LaNi4Cd intermetallic [No. 186] by r²SCAN → maximum local moment m_max 0.50 μ_B, magnetization 0.15 T, unsigned degree of spin polarisation at EF 61 %, energy change from FM to the most stable non-FM ordering 4 meV per magnetic atom
Sc2Hf intermetallic [No. 63] by r²SCAN → maximum local moment m_max 0.19 μ_B, magnetization 0.10 T, unsigned degree of spin polarisation at EF 27 %, energy change from FM to the most stable non-FM ordering 6 meV per magnetic atom